Computed values

| Formula | Space group | Functional | Calculated energy band gap [eV] | measured |
|---|---|---|---|---|
| hexagonal V64RhAl31C32 | No. 187 | PBEsol | 0.00 | - |
| MgSb2Te4 | R-3m | HSE06 with spin-orbit coupling | 0.46 | - |
| Ag32Zr7SiSe32 | I-42m | HSEsol | 1.56 | - |
| rhombohedral Sc3VO6 | No. 148 | HSE06 | 2.90 | - |
| ZrCuSiAs-type LaMnAsO | - | HSE06 | 1.74 | band gap 1.1 eV (ZrCuSiAs type, approximate value) |
| orthorhombic MnCo4Ga3 | No. 47 | r2SCAN | 0.00 | - |
| orthorhombic HfZr2N4 | No. 62 | HSE06 | 0.84 | - |
| monoclinic Ga24TiSi7C8N24 | No. 8 | DD-r2SCANH with spin-orbit coupling | 4.38 | - |